Simulation summary

formula	case	method	remark	result
clean Ru(0001)	reaction Ru(cymene)(chd) → C16H21Ru* + H* (by C-H scission; Ru(cymene)(chd) = (1,3-cyclohexadiene)(p-cymene)ruthenium), 1.01 nm² of surface per supercell	rev-vdW-DF2//r²SCAN+rVV10	r2SCAN+rVV10 missed its lab check on barriers; a higher saddle may lie on the way; crowded by its periodic images; the adsorbed molecule has a nearly broken bond	ETS − EIS, with the adsorbed state as initial state (IS) 0.91 eV
pristine m-HfO2(-111)	ordered monolayer of the phosphonic acid C11H26NO3P (R-PO(OH)2 → RPO3H* + H*, R = 11-aminoundecyl, H* on a surface anion), 1-molecule cell, 2.29 molecules/nm²	rev-vdW-DF2	this kind of calculation missed its lab check; such changes were mostly too negative; protons moved, so the layer isn't quite the equation's product	change in work function after coating, taken as the vacuum-level step with band bending neglected -1.92 eV
C-type dysprosium(III) oxide	molybdenum interstitial defect	DD-RSH-CAM	a lower state may be missing; a further charge may be stable; this method missed its lab check	most positive thermodynamically stable charge state 6 e; minimum stable charge q_min 0.00 e
one magnesium atom on free-standing graphene with a six-atom hole (one ring) whose 6 rim atoms are replaced by oxygen	-	HSE06+rVV10 on r²SCAN+rVV10 geometries	not checked against measurements	activation energy for penetration of the sheet from the site where it lands 0.42 eV
germanium (Ge)	nitrogen–vacancy pair (v_Ge–N_Ge), M_tot = 1 μ_B at q = 0, M_tot = 0 μ_B at q = -1	DD-r²SCAN	the spin is unsure; a lower electronic state was found; depends on the cell's size; such barriers missed their lab check, and real ones can be far lower	Eb (Marcus), hole capture, q = -1 0.01 eV
O3 on hydroxylated wz-ZnO(10-10) (3.0 terminal OH, 3.0 bridging OH, 3.0 H2O per nm²)	coverage 0.75 × 10¹⁴ cm⁻², molecular state	HSE06-D3//r²SCAN+rVV10	not checked against measurements; the gap nearly closes, so it's sensitive to the cell and method	adsorption energy (negative if bound) -0.10 eV
the gas-phase reaction V(NEt2)4 + H2O → V(NEt2)3(OH) + HNEt2	-	transition-state theory on ωB97M(2)//PBE0-D3(BJ)	not checked against measurements; the barrier from the reactants' complex may be much higher	log10 of the rate per molecule in s⁻¹ at a co-reactant partial pressure of 100 Pa and 200 °C -1.6; log10 of the rate per molecule in s⁻¹ at a co-reactant partial pressure of 100 Pa and 300 °C -1.0; log10 of the rate per molecule in s⁻¹ at a co-reactant partial pressure of 100 Pa and 400 °C -0.6
formation of B* and N* from BN* on a γ-TiAl(110) slab terminated by its Al layer	-	rev-vdW-DF2	-	B-N bond length in the transition state (breaking bond) 2.28 angstrom; TS imaginary mode frequency with a frozen slab (absolute value) 357 1/cm; net atomic Bader charges summed over the adsorbate in the transition state -3.55 e; ZPE correction to the forward barrier -0.07 eV
Mo(110) with 0.9×10¹⁴ F/cm² on its terrace	etch step *MoF2 + *F → MoF3(g) (the Mo is an adatom, and takes F from the terrace), periodic surface cell, 1.12 nm² in area	r²SCAN+rVV10	not checked against measurements; a structure isn't fully relaxed; the open-shell product is less sure	E_des of the gaseous product 3.96 eV
Tl + Bi system (two neutral atoms in free space)	lowest electronic state found, head-on collision, vs. center-of-mass energy	scalar-relativistic LDA	not checked against measurements; lacks spin-orbit coupling, which matters here	apsis of the collision at 1 eV 2.137 angstrom; apsis of the collision at 3 eV 2.027 angstrom; apsis of the collision at 10 eV 1.831 angstrom; apsis of the collision at 30 eV 1.603 angstrom; apsis of the collision at 100 eV 1.331 angstrom
anatase TiO2(101) with 0.9 HF per nm² adsorbed on the clean surface	reaction HF(g) → HF(surface, split or whole), periodic surface cell, 1.16 nm² in area	HSE06//r²SCAN+rVV10	not checked against measurements	mean reaction energy between zero coverage and this coverage -0.98 eV
gas-phase conversion of WCl5 to W(NH2NH)Cl4 via protonolysis by N2H4 with release of HCl	-	PW6B95-D3(BJ)//ωB97X-D3(BJ)	the same calculation in ωB97M-V missed its lab check on activation energies; a lower saddle may exist; a far lower saddle may exist; strong spin-orbit coupling is left out	transition-state enthalpy at 298 K (relative to the separated reactants, doublet path, step 2 of 2) -44.9 kJ/mol